DFT results

PBEsol gives a germanium-for-indium substitution (GeIn) in Mg2La3In (C2/m) (substituted fraction x = 1/4) a substitution energy of -0.54 eV. r²SCAN+D3(BJ)-ATM predicts that a neutral K vacancy (site 1 of 2) in K2NaInI4 (P2/m) (32-atom cell, from the pure elements) has a formation energy of 3.28 eV.